DFT results

We ran rev-vdW-DF2 on the elementary step RuCl(CO)2* + * → Ru(CO)2* + Cl* on Ru(0001) (remark: this method puts whole depositions too far uphill) and found that its energy change of the surface reaction, each species adsorbed on its own is -0.51 eV.
We ran ωB97M-V//r²SCAN+rVV10 on the reaction O-SiH(NMe2)2* + H2O → O-SiH(NMe2)(OH)* + HNMe2 (co-reactant's ligand exchange; following O-H* + SiH(NMe2)3 → O-SiH(NMe2)2* + HNMe2; the grafted Si is bonded to one O of the surface) on α-cristobalite SiO2(101) with single silanols (one OH per surface Si) at 4.9 per nm² (slab model with a 1.63 nm² lateral cell) (remark: not checked against measurements; other bonds change too; the by-product is still bonded) and found that its E(adsorbed products) − E(separated reactants), before desorption is -0.35 eV and its energy cost of desorbing the gaseous product from the surface is -0.05 eV.
When the elementary step CH3C(CH)N* + * → CH2C(CH)N* + H* on Mo(111) is calculated with r²SCAN+rVV10//rev-vdW-DF2 (remark: not checked against measurements), the energy change of the surface reaction, each species adsorbed on its own is -0.01 eV.
When the reaction Ti(CH3CH(CH3)O)2(NH3)* → Ti(CH3CH(CH3)OH)(CH3CH(CH3)O)(NH2)* on N/Ti-terminated TiN(100) is calculated with r²SCAN+rVV10//rev-vdW-DF2 (remark: this method puts whole depositions too far uphill), the energy change of the surface reaction, each species adsorbed on its own is 0.77 eV.
When the reaction Rh(C2H4)2(acac)* → Rh(C2H4)2* + acac* on Rh(211) (acac: acetylacetonate) is calculated with RPBE//rev-vdW-DF2 (remark: this method puts whole depositions too far uphill; a pose with a barely broken bond is lower), the energy change of the surface reaction, each species adsorbed on its own is -1.57 eV.
When CH2CC* + O* -> CHCC* + OH* on Ir (211) is calculated with optB88-vdW//rev-vdW-DF2 (remark: not checked against measurements), the energy change of the surface reaction, each species adsorbed on its own is 0.67 eV.